DFT results

r2SCAN+rVV10//rev-vdW-DF2 predicts that the reaction CH2CHC(O)CCHC* → CHCHC(O)CCHC* + H* on Mo(110) (remark: the same calculation in rev-vdW-DF2 missed its lab check) has an energy barrier for the surface reaction from the adsorbed initial state of 0.52 eV.
RPBE//rev-vdW-DF2 gives the reaction Ru(Me-amd)2(CO)2* → Ru(CH3NC(CH3)NCH2)(Me-amd)(CO)2* + H* on Ru(0001) precovered with 10.1 H per nm² (1.59 nm² cell, Me-amd: N,N'-dimethylacetamidinate) (remark: the search may have missed a lower arrangement of the layer; the reactant is unbound in this method, so this means little) an energy barrier for the surface reaction from the adsorbed initial state of 0.89 eV.